Computed values

Si adatom on freestanding monolayer 1T-SnS2 was studied in r²SCAN+rVV10 (remark: depends on the cell's size; at one charge the adatom has sunk in, nearly as a split interstitial; the carrier is lower when delocalised; the same atoms are lower as another defect; such values missed their lab check), where its transition level above valence band (0/-1) equals 2.54 eV, its transition level below conduction band (0/-1) equals -0.59 eV and its transition level relative to the vacuum level (0/-1) equals -4.57 eV.

the MoSi2(110) surface step SiFCH3(a) → SiCH3(a) + F(a) (tetragonal phase, Mo/Si-terminated) was studied in harmonic transition-state theory on rev-vdW-DF2 (remark: this method missed its lab check on barriers), where its log10 of the forward rate constant in s⁻¹ (200 °C) equals 6.9, its log10 of the forward rate constant in s⁻¹ (300 °C) equals 7.8, its log10 of the forward rate constant in s⁻¹ (400 °C) equals 8.5 and its log10 of the backward rate constant in s⁻¹ (300 °C, per site at unit coverages) equals 8.2.

Within r²SCAN with semicore states, an In atom (bonded to 5 O at 2.10 to 2.25 Å) in amorphous In-Zn oxide (In:Zn = 1:2) (defect-free, quenched sample 4) (remark: such values missed their lab check, which had only other elements; a learned potential made the glass) is found to have a quadrupole coupling C_Q of ¹¹⁵In of 116 MHz.

Al on Hf's site next to Ti on Hf's site in monoclinic HfO2 in P21/c (charge 0, spin 1/2, about C1 symmetry, nucleus: Ti with 7 O at 1.89 to 2.31 Å, part of the defect, 2.24 Å from the atom with the most spin) was studied in PBEsol on HSE06 geometries (remark: transition-metal guests' couplings missed their lab check; a lower, rearranged state exists), where its isotropic ⁴⁷Ti hyperfine coupling a equals 2.03 MHz and its axial ⁴⁷Ti hyperfine coupling b (A∥ = a + 2b) equals -0.11 MHz.